{"formula": "intermetallic CrGa4", "sg": "C2/m", "xc": "PBE", "shortest distance from Cr to its first shell of neighbours [Å]": 2.778, "longest distance from Cr to its first shell of neighbours [Å]": 2.976}